Computed values

BaCaPtAl in R3m, K substituting for Ba, 1 in 7; HSEsol; near-Fermi-level density of states (DOS, window half-width ≈ 0.4 eV) 0.696 states/eV per atom
Au₃Cu₁₃ in Amm2, neutral vacancy on the Au sublattice (V_Au) (next to 1 Au and 11 Cu), 32-atom supercell; HSE03; near-Fermi-level density of states (DOS, window half-width ≈ 0.4 eV) 0.246 states/eV per atom
Cu10Sn5Te13I2 in Cm, middle pair; HSE06 (remark: doubtful: the average over energy may be far from the value at the Fermi level itself, and can even change the other way); near-Fermi-level density of states (DOS, window half-width ≈ 0.4 eV) 0.045 states/eV per atom
Ru₆Ti₅W in Immm; r2SCAN; near-Fermi-level density of states (DOS, window half-width ≈ 0.4 eV) 0.685 states/eV per atom